With r²SCAN, we obtain for Sc3NbO [Pm-3m] a bulk modulus of 106 GPa.
Calculations on SrSc4Pd5 [#123] with r²SCAN yield a calculated band gap of 0.00 eV.
Calculations on Ni4Pd6Te [#123] with r²SCAN yield a formation energy of -0.02 eV per atom.
Calculations on ZrSi3 [Cmcm] (no spin) with r²SCAN yield a volume of 17.0 Å³ per atom.